Simulation summary

orthorhombic ZnCdMg2Te4 (#25), neutral tellurium vacancy (next to 2 Cd and 2 Mg), 32-atom cell, from the pure elements by SG4 → E_f 2.54 eV
monoclinic Ge3Si (#5), neutral germanium vacancy (site 3 of 5), 24-atom cell, Ge-rich by HSE06 (remark: doubtful: it includes the strain energy of another functional's geometry) → E_f 2.50 eV
hexagonal TiLaGe3 (#194), neutral germanium vacancy, 30-atom cell, from the pure elements by r²SCAN → E_f 1.98 eV
tetragonal Ru3Sc4Si (#123), neutral oxygen at an interstitial site, 32-atom cell, from the pure elements by TM (remark: doubtful: it includes the strain energy of another functional's geometry) → E_f -3.30 eV